Calculated properties

Formula & Symmetry & System & Method & Result \\
\hline
SrAu2Zn & R-3m & - & DFT (r2SCAN) & unscreened plasma energy of free electrons 5.99 eV; least unscreened plasma energy over polarisations 3.44 eV; lowest plasmon 7.65 eV; plasmonic quality −ε1/ε2 at 633 nm 1.2; sunlight absorbed by an opaque piece 32 %; daylight through a 10 nm film 42 % \\
RhPtCuIn & F-43m & - & DFT (r2SCAN) & mean Bader charge (Rh) -0.37 e; mean Bader charge (Pt) -0.79 e; mean Bader charge (Cu) 0.28 e; mean Bader charge (In) 0.88 e \\
Pd4CuIn & C2/m & - & DFT (r2SCAN) & colour CIELAB (L*) 80; colour CIELAB (a*) 0.00; colour CIELAB (b*) 6; colour CIELAB (C*) 6 \\
Na3LiZr2O6 & C2/m & - & hybrid DFT (HSE06) & theoretical band gap 6.07 eV \\
PtAlTe4 & C2/m & - & r²SCAN+rVV10 & wavelength (dip in reflectance) 420 nm; reflectance (dip in reflectance) 42 % \\
K2Cr2TiS6 & C2/m & - & r²SCAN + spin-orbit coupling & magnetic anisotropy constant 0.015 MJ/m³; magnetic anisotropy energy 0.011 meV per magnetic atom \\
HfVSi & Pnma & - & DFT (r2SCAN) & states at Fermi level with spin-orbit coupling 0.59 per eV per atom; cohesive energy with spin-orbit coupling 5.86 eV/atom \\
C6H5NO5S & P-1 & - & r²SCAN + spin-orbit coupling & r2SCAN gap with the coupling 3.59 eV \\
CaNiGe3 & Cmmm & - & DFT (r2SCAN) & plasma frequency 4.21 eV; rms Fermi velocity 6.16 ×10⁵ m/s; resistivity times mean free path 18.6 ×10⁻¹⁶ Ω m²; lowest plasma frequency 2.29 eV; highest plasma frequency 5.05 eV; resistivity times mean free path along best axis 14.1 ×10⁻¹⁶ Ω m² \\
Ca3In2Ge4 & C2/m & - & DFT (r2SCAN) & bulk modulus 51 GPa \\
Lu2Te3 & Fddd & - & hybrid DFT (HSE06) & theoretical band gap 1.10 eV \\
SrCuF6 & R-3m & - & DFT (r2SCAN) & states at the Fermi level 0.32 per eV per atom \\
Tl2VBr2Cl4 & C2/m & - & r²SCAN+U+rVV10 & bulk over shear modulus 3.69; longitudinal sound speed 2.40 km/s; transverse sound speed 1.07 km/s; mean sound speed 1.21 km/s; Debye temperature 121 K; minimum lattice thermal conductivity 0.28 W/(m K) \\
BaRuInP & P4/nmm & - & r²SCAN+rVV10 & plasma frequency 4.70 eV; rms Fermi velocity 8.98 ×10⁵ m/s; resistivity times mean free path 22.0 ×10⁻¹⁶ Ω m²; lowest plasma frequency 1.24 eV; highest plasma frequency 5.69 eV; resistivity times mean free path along best axis 15.3 ×10⁻¹⁶ Ω m² \\
CsLiMo3O10 & Pnma & - & DFT (r2SCAN) & electron mass (along b) 0.82 m_e \\
Mg4ZrRh5 & P4/mmm & - & DFT (r2SCAN) & interband ε2 (0.5 eV) 66; interband ε2 (0.75 eV) 41; interband ε2 (1 eV) 29; interband ε2 (1.25 eV) 17; interband ε2 (1.5 eV) 15; interband ε2 (2 eV) 14 \\
Pd12Al3Bi & P4/mmm & - & DFT (r2SCAN) & energy of formation -0.52 eV per atom \\
IrF4 & Cmce & - & hybrid DFT (HSE06) & sizes of the largest moments within atomic spheres (Ir) 0.47 μB; sizes of the largest moments within atomic spheres (F) 0.13 μB \\
BPS4 & P222 & - & r²SCAN+rVV10 & electrons per atom (filled shells, B 2p) 2.3; electrons per atom (filled shells, P 3p) 2.8; electrons per atom (filled shells, S 3p) 4.3; band centre from the valence band top (filled shells, S 3p) -3.03 eV \\
Rb2Li2PdO4 & C2/m & - & r²SCAN shifted to the HSE06 gap & theoretical onset above band gap 0.32 eV; onset of direct absorption at 10 per μm 3.51 eV; direct absorption at 589 nm 0.00 per μm; efficiency of an ideal solar cell 0.5 μm thick by direct absorption 6.8 % \\
Ca2Pd5Pt5 & Pmmm & - & DFT (r2SCAN) & volume 18.0 Å³ per atom \\
RbLaSnS4 & P2_1/m & - & hybrid DFT (HSE06) & theoretical band gap 3.08 eV \\
Zr4GaSnN2 & P-6m2 & - & DFT (r2SCAN) & field gradient Vzz (N) -0.11 ×10²¹ V/m²; field gradient's asymmetry (N) 0.00; quadrupole coupling size (N) 0.055 MHz; highest NQR line (N) 0.041 MHz \\
HgZn3Te4 & Pmn21 & - & r²SCAN+rVV10 & mean Bader charge (Hg) 0.17 e; mean Bader charge (Zn) 0.60 e; mean Bader charge (Te) -0.49 e \\
CaRhAs2 & Pnma & - & DFT (r2SCAN) & field gradient Vzz (Ca) -1.03 ×10²¹ V/m²; field gradient's asymmetry (Ca) 0.63; quadrupole coupling size (Ca) 1.01 MHz; highest NQR line (Ca) 0.208 MHz; field gradient Vzz (Rh) 1.40 ×10²¹ V/m²; field gradient's asymmetry (Rh) 0.28 \\
YGaIrO6 & P-31c & 193Ir Mössbauer spectrum & DFT (r2SCAN) & isomer shift against Ir metal (Ir) 0.89 mm/s \\
C10H11NO4 & P-1 & - & r²SCAN+rVV10 shifted to the HSE06 gap & refractive index at 589 nm (at 29° from b) 1.52; refractive index at 589 nm (at 33° from a) 1.84; refractive index at 589 nm (at 40° from c) 2.07 \\
LaAc(AsO4)2 & I-4m2 & - & DFT (r2SCAN) & hole mass (in the ab plane) 1.7 m_e; hole mass (along c) 5.1 m_e \\
C7H5ClN4O & P2_1/c & - & r²SCAN+rVV10 shifted to the HSE06 gap & refractive index at 589 nm (along b) 1.70; refractive index at 589 nm (at 26° from a) 1.79; refractive index at 589 nm (at 36° from c) 2.03 \\
Sc4NiPt3 & Pmmm & - & DFT (r2SCAN) & absorption of a small sphere in water (400 to 700 nm) 29 μm²/μm³; absorption of a small sphere in water (700 to 1350 nm) 6.5 μm²/μm³ \\
RbVOCl4 & C2 & - & hybrid DFT (HSE06) & theoretical least direct gap 2.54 eV; theoretical band gap with spin-orbit coupling 2.54 eV \\
Rb2AuHCl6 & I4/mmm & - & r²SCAN+rVV10 shifted to the HSE06 gap & refractive index at long wavelengths 1.92; electronic permittivity 3.69; refractive index at 589 nm 2.04; birefringence at long wavelengths 0.223; birefringence at 589 nm 0.338; onset of direct absorption at 1 per μm 2.84 eV \\